Calculated properties

Q: What does rev-vdW-DF2 give for the reaction NH* + O* → OH* + N* on Si-terminated C54-TiSi2(111) (remark: this method missed its lab check)?
A: The activation barrier from the separately adsorbed reactants is 0.53 eV.

Task: estimate the RPBE//r²SCAN+rVV10 result for the etch step (*Si)2GeCl2 + HCl(g) → (*Si)GeCl3 + *SiH (HCl breaking the Ge-Si back bond; once the site has reacted with 1 Cl2) on Si0.5Ge0.5(100)-(2×1), with one Cl on each dimer atom (at a site where one Ge atom starts bonded to Cl at 2.14, Cl at 2.24, Si at 2.37, Si at 2.46 Å, 1.22 nm² cell) (remark: r2SCAN+rVV10 missed its lab check on barriers; includes the strain of a crowded layer; one random arrangement of the alloy).
Answer: activation barrier (from the adsorbed state) 1.51 eV, transition-state energy (relative to the separated reactants) 1.58 eV, reverse barrier 1.70 eV and overall barrier (largest rise from any state to a later one) 1.58 eV

Q: What does LAK give for NaCl-type yttrium bismuthide (r2SCAN lattice parameters and atomic positions) (remark: without dispersion, so weakly bound layers or chains may lie too far apart)?
A: The ballistic conductance per area (across the (001) plane) is 0.108 ×10¹⁵ S/m², the ballistic conductance per area (across the (110) plane) is 0.110 ×10¹⁵ S/m² and the ballistic conductance per area (across the (111) plane) is 0.113 ×10¹⁵ S/m².

Q: What does r²SCAN on r²SCAN+rVV10 geometries give for a surface F atom (bonded to 2 Y; level with the surface's top heavy atom; one of 2 alike) of fluorinated bixbyite Y2O3(111), with 3.1 bridging F per nm²?
A: The Bader charge of F (ground state) is -0.86 e and the Bader charge of F (with the core hole, counting its charge) is -0.03 e.

Q: What does r²SCAN+rVV10 give for the reaction Mg* + PEt3(g) → Mg(PEt3)* at a top Mg atom (originally bonded to 5 Cl) on MgCl2 surface with (10-14) orientation (simulation cell with a 1.56 nm² cross-section parallel to the surface) (remark: not checked against measurements)?
A: The reaction energy of the ligand's uptake is -1.29 eV.

Q: What does a collision-limit estimate on ωB97M(2)//PBE0-D3(BJ) give for the gas-phase reaction AlH2I → AlH2 + I (remark: not checked against measurements)?
A: The log10 of an upper bound on the high-pressure rate constant in s⁻¹ (200 °C) is -22.9, the log10 of an upper bound on the high-pressure rate constant in s⁻¹ (300 °C) is -16.1 and the log10 of an upper bound on the high-pressure rate constant in s⁻¹ (400 °C) is -11.4.

Task: estimate the rev-vdW-DF2 result for the reaction Al(acac)I2* → Al(acac)I* + I* on Al/Sc-terminated Al3Sc(111) (acac: acetylacetonate) (remark: this method missed its lab check).
Answer: activation barrier from the adsorbed reactant 0.16 eV and energy of the transition state relative to the gas-phase reactant -2.17 eV

Q: What does r2SCAN give for aluminum at the Σ13 (31-40)[0001] symmetric tilt boundary of hexagonal close-packed Ru (1 solute atom per 0.83 nm²) (remark: only its sign was checked against measurements; the host has moments that may be an artifact)?
A: The Rice-Wang change in the work of separation per solute atom (negative if embrittling) (solute left where the cleavage finds it) is -0.39 eV and the change in the work of separation per area (solute left where the cleavage finds it) is -0.08 J/m².

Q: What does r²SCAN-D4//ωB97X-D3(BJ) give for the gas-phase ion-pair formation e⁻ + ZnEt(CF3) → Zn(CF3)⁻ + C2H5⁺ + e⁻ (remark: not checked against measurements)?
A: The thermochemical threshold energy at 0 K is 9.31 eV.

Q: What does r2SCAN give for an In atom (bonded to 5 O; 2.85 Å from the defect) at an O vacancy holding two H (charge +2; as one H on metal and a hydroxyl; the missing O was bonded to 4 In; nearest metals In at 2.0 Å, In at 2.1 Å, In at 2.7 Å, In at 2.8 Å and In at 3.8 Å) in amorphous In2O3 (a-In2O3) (remark: not checked against measurements; a learned potential made the glass; without the cell's charged background, about 0.2 eV higher per unit of positive charge; with the core hole its sign may differ)?
A: The initial-state In 1s binding-energy shift (relative to its element's mean in the defect-free film) is 0.39 eV and the initial-state In 1s binding-energy shift (relative to the same atom without the defect) is 0.24 eV.

Task: estimate the RPBE result for normal Si-O bond near the interface of a-HfO2 on a-SiO2 (1.3 Å into the amorphous SiO2 from interface 1, total charge 0, reaction: Si-O + HF → Si-F + H-O) (remark: one path at one site in one model; an end point may not be fully relaxed; more than one step, with one saddle converged; not checked against measurements).
Answer: energy of the transition state relative to the neutral site alone and HF in the gas 1.94 eV

Task: estimate the HSE06-D3(BJ)//r²SCAN+rVV10 with a ωB97M-V cluster correction result for the reaction Ge-H* + TiCl4 → Ge-TiCl3* + HCl (ligand exchange on a hydrogen-ended surface) on H-covered Ge(100)-(2×1) at 1 ML (one H per dimer atom) (cell cross-section 1.28 nm² parallel to the surface) (remark: not checked against measurements).
Answer: adsorption energy before reaction (negative if bound) -0.60 eV, reaction energy (from the separated reactants to the separated products) 0.56 eV, reaction energy (from the separated reactants to the adsorbed products, before desorption) 0.34 eV and desorption energy of the gaseous product 0.22 eV